Computed values

Task: estimate the rSCAN result for pyrochlore scandium disilicate (Fd-3m) (6 GPa).
Answer: effective mass of electrons 1.77 m_e

Q: What does DFT (PBEsol) give for ScNbO4 (Cmmm) (+2.4% biaxial strain in the (010) plane)?
A: The effective mass of electrons is 0.82 m_e.

Task: estimate the DFT (PBEsol) result for a sheet of Mo2S3Se (-0.75% uniaxial strain along a shortest lattice vector).
Answer: effective mass of electrons 0.57 m_e

Task: estimate the DFT (PBE) result for Sr2HfTiO6 (P4/mcc) (remark: doubtful).
Answer: effective mass of electrons 0.88 m_e

Experiment gives unstrained AlAs (F-43m) an electron mass of 0.71 m_e (density-of-states, X minimum).
Task: estimate the DFT (PBEsol) result for AlAs (aluminum arsenide) (+0.8% isotropic strain within the (110) plane) (remark: doubtful).
Answer: effective mass of electrons 0.31 m_e

Task: estimate the vdW-DF-C09 result for BaSc2HfO6 (R32).
Answer: effective mass of electrons 0.48 m_e

Task: estimate the DFT-LDA result for MgCd2ZnS4 (P3m1) (+1.6% uniaxial strain along [11-20]).
Answer: effective mass of electrons 0.15 m_e

Task: estimate the DFT (PBEsol) result for Ba3WO6 (tribarium tungstate) (R-3).
Answer: effective mass of electrons 0.95 m_e